Computed values

| Compound | Space group | System | Functional | Remark | Result |
|---|---|---|---|---|---|
| TlRuTeO₆(112̄0) surface | No. 149 | 5.3 Å film | DFT-PBEsol | - | magnetic moment 0.00 μB/atom |
| VCsN₂ | No. 227 | Ta_V defect, 1 in 8 | DFT-HSE06 | - | theoretical widest gap near the Fermi level 1.411 eV; theoretical gap between filled and empty levels 1.411 eV |
| face-centered cubic Pt(3 1 1) surface | - | 7.1 Å film | DFT-HSE06 | - | density of states within about 0.2 eV of the Fermi level 0.960 states/eV per atom |
| Ga₃AlZnPd₃Sr₂ | No. 8 | - | BEEF-vdW | doubtful: it includes the strain energy of another functional's geometry | energy of mixing from Sr2Pd3ZnGa4 and Sr2Pd3ZnAl4 in the P-4m2 structure -0.398 meV/atom |